Calculated properties

| compound | symmetry | method | remark | result |
|---|---|---|---|---|
| Ga₂TeSe₂ | Cc | r2SCAN+rVV10 and r2SCAN | signs depend on the cell's orientation | d11 3.4 pC/N; d12 2.0 pC/N; d13 -1.7 pC/N; d15 4.6 pC/N; d24 5.9 pC/N; d26 2.3 pC/N |
| InYSeS | P-6m2 | HSE06 + SOC | - | a-axis Seebeck coefficient αa (undoped, T = 600 K) 248 μV/K; a-axis Seebeck coefficient αa (undoped, T = 900 K) 194 μV/K; undoped thermopower at 600 K with ∇T along c 804 μV/K; undoped thermopower at 900 K with ∇T along c 567 μV/K |